Calculated properties

| Formula | Space group | System | Functional | Remark | Result |
|---|---|---|---|---|---|
| Sr2MgRhO6 | I4/m | (100) surface, 5.5 Å film | DFT-HSE06 | not the ground state | calculated bandgap energy 0.9 eV |
| β-ZrSi | Cmcm | (100) surface, 5.6 Å film | HISS | - | electronic density of states near the Fermi level (within about 0.2 eV) 0.538 states/eV per atom |
| Cs3NbO8 | I-42m | neutral Cs vacancy (8-fold site), 24-atom cell, from the pure elements | DFT-PBEsol | - | formation energy 3.7 eV |
| BiInMg₁₄ | No. 187 | Li substituting for Mg (next to 1 Bi, 1 In and 10 Mg), 1 in 42 | DFT-HSE06 | - | substitution energy E_sub -0.4 eV |
| ReCs₃O₄ | No. 44 | As substituting for O (5-fold site), 25% As | TASK | - | calculated largest E_g near the Fermi energy 2.124 eV; calculated energy of the lowest unoccupied state relative to the highest occupied state 0.000 eV |
| V (vanadium) | No. 223 | (001) face, 4.1 Å film | MS-PBEl | - | electronic density of states near the Fermi level (within about 0.2 eV) 1.794 states/eV per atom |
| VTi₃C₃N | No. 8 | - | DFT-PBEsol | - | average volume per atom 9 Å3/atom |
| CoZrScGe₂ | No. 12 | Ti substituting for Sc, 16.7% Ti | r²SCAN+rVV10 | - | electronic density of states near the Fermi level (within about 0.4 eV) 0.565 states/eV per atom |